Simulation summary

TaRh (P4/nmm) / WC (remark: doubtful) / mean carrier speed at the Fermi energy: 3.811 10⁵ m/s
L12 Ni$_{3}$Sn (Pm$\bar{3}$m), ε_[001] = +1.2%, uniaxial / r²SCAN / mean carrier speed at the Fermi energy: 1.524 10⁵ m/s / E$_{strain}$: 0.880 meV atom⁻¹ / longitudinal stress in uniaxial tension (+) or compression (−): 2.021 GPa
RhPd$_{3}$ (Pmmm) / GGA-PBEsol / mean carrier speed at the Fermi energy: 2.358 10⁵ m/s / spin polarization P close to the Fermi level: 1.33 % / relative energy vs. the Pmmn polymorph: -51.09 meV atom⁻¹
CV$_{2}$ (P$\bar{3}$m1) / r²SCAN / mean carrier speed at the Fermi energy: 2.375 10⁵ m/s
B2 IrAl, ε_[110] = +3%, uniaxial / GGA-PBEsol / mean carrier speed at the Fermi energy: 3.669 10⁵ m/s / E$_{strain}$: 11.85 meV atom⁻¹ / longitudinal stress in uniaxial tension (+) or compression (−): 9.191 GPa
CsCl-type CoSi, ε_[001] = +0.8%, uniaxial / r²SCAN / mean carrier speed at the Fermi energy: 2.590 10⁵ m/s / spin polarization P close to the Fermi level: -64.54 % / maximum site-projected spin moment: 0.942 μB / E$_{strain}$: 0.513 meV atom⁻¹ / longitudinal stress in uniaxial tension (+) or compression (−): 1.879 GPa
Sr$_{2}$PtAg (R3m) / GGA-PBEsol (remark: doubtful) / mean carrier speed at the Fermi energy: 4.555 10⁵ m/s
Pt$_{2}$CuGa (P4/mmm) / r²SCAN (remark: doubtful) / mean carrier speed at the Fermi energy: 5.496 10⁵ m/s